Calculated properties

alpha-Al2O3, O_i–O_i complex, charge 0, atom: Al with 6 O at 1.80 to 2.10 Å, 1.8 Å from the defect by r²SCAN → Bader charge of Al (ground state) 2.50 e, change in the Bader charge of Al (from the perfect crystal) -0.01 e
wurtzite AlN, Al_N, net charge +2 e by r²SCAN (remark: leaves out electrons in basins with no nucleus) → Bader charge of Al (one atom 2.6 Å from the defect's centre) 2.35 e, Bader charge of N (mean over 2 atoms 3.1 Å from the defect's centre) -2.38 e, Bader charge of Al (one atom 3.2 Å from the defect's centre) 2.39 e, Bader charge of N (one atom 3.2 Å from the defect's centre) -2.40 e, Bader charge of N (one atom 3.3 Å from the defect's centre) -2.38 e, Bader charge of Al (mean over 2 atoms 3.4 Å from the defect's centre) 2.40 e